According to SevenNet-l3i5 (machine-learned potential), Sn2GeSi in Cm has an excess enthalpy over a mechanical mixture of R3m Ge3Si and R3m Sn3Si of -7.071 meV/atom.

According to GGA-PBE, ordered Sn0.25Ge0.5Si0.25 in Cm, no. 8 has an excess enthalpy over a mechanical mixture of R3m Ge3Si and R3m Sn3Si of 16.04 meV/atom.